| Crystal | Space group | Theory | Result |
|---|---|---|---|
| monoclinic ScMnSe₃ | C2/m | r2SCAN shifted to the HSE06 gap | refractive index for 589 nm light polarised parallel to the b-axis 2.80; refractive index n for 589 nm light polarised at 44° to the c axis 3.12; n(589 nm) at 21° from the a axis 3.12 |
| monoclinic Ti₃O₃N₂ | Cm | r2SCAN shifted to the HSE06 gap | n(589 nm) at 5° from the a axis 2.62; refractive index at 589 nm nearly normal to the ab plane 2.81; refractive index for 589 nm light polarised parallel to the b-axis 3.07 |
| triclinic GaCuIBr₃ | P1 | r2SCAN+rVV10 shifted to the HSE06 gap | 589 nm refractive index along an indicatrix axis inclined at 31° to b 2.04; refractive index n for 589 nm light polarised at 32° to the c axis 2.06; 589 nm refractive index along an indicatrix axis inclined at 62° to b 2.12 |
| hohmannite (Fe₂O(SO₄)₂·8H₂O) | P1̄ | r2SCAN+U+rVV10 shifted to the HSE06 gap | 589 nm refractive index along an indicatrix axis inclined at 34° to b 1.61; n(589 nm) at 23° from the a axis 1.67; refractive index n for 589 nm light polarised at 47° to the c axis 1.68 |
| monoclinic MnPb₂BaCl₈ | P2/m | r2SCAN+U+rVV10 shifted to the HSE06 gap | refractive index n for 589 nm light polarised at 26° to the c axis 1.91; n(589 nm) at 26° from the a axis 1.96; refractive index for 589 nm light polarised parallel to the b-axis 1.97 |
| Na2PbSnF6 | R3 | r2SCAN shifted to the HSE06 gap+SOC | refractive index perpendicular to the c axis at 589 nm 1.72; real part of the refractive index for E ∥ c at 589 nm 1.71 |
| trigonal PdZn₂K₃F₉ | P3̄m1 | r2SCAN shifted to the HSE06 gap | refractive index perpendicular to the c axis at 589 nm 1.57; real part of the refractive index for E ∥ c at 589 nm 1.55 |
| hexagonal Rb₄P₂O₇ | P6₃/mmc | r2SCAN shifted to the HSE06 gap | refractive index perpendicular to the c axis at 589 nm 1.54; real part of the refractive index for E ∥ c at 589 nm 1.53 |